Simulation summary

Formula	Symmetry	Functional	Result
PbCaC4N4S4	C2, No. 5	GGA-PBEsol	atomic volume 17.5 Å^3/atom
TeSe2	R-3m, No. 166	r2SCAN+D3(BJ)	formation enthalpy 0.00 eV atom⁻¹
CdK2F6	Fm-3m, No. 225	PET-MAD-S 1.6 (machine-learned potential)	B0 21 GPa
Rb2SrCdCl6	Fm-3m	HSE	computed electronic band gap 5.62 eV
Zn3S2Se	P31m, No. 157	rev-vdW-DF2	computed minimum direct band gap 1.681 eV
Ru2SrP2	I4/mmm, No. 139	PET-OMAD-S (machine-learned potential)	Hill-averaged shear modulus GH 56.63 GPa; VRH Young's modulus 139.8 GPa; elastic stiffness coefficient c11 239.2 GPa; elastic stiffness coefficient c12 88.97 GPa; elastic stiffness coefficient c13 48.52 GPa; elastic stiffness coefficient c33 78.13 GPa
perovskite-type Sc3BIn	-	GGA-PBEsol	highest Gamma-point phonon wavenumber of the calculated cell 517.3 1/cm; polycrystalline Poisson's ratio ν (Hill average) 0.218; longitudinal sound speed in the polycrystalline material 6.061 km s⁻¹; shear sound speed (polycrystalline) 3.639 km s⁻¹; Debye temperature ΘD from the average sound velocity 441.8 K
Pb3SnS4	R-3m	HSE	computed electronic band gap 0.52 eV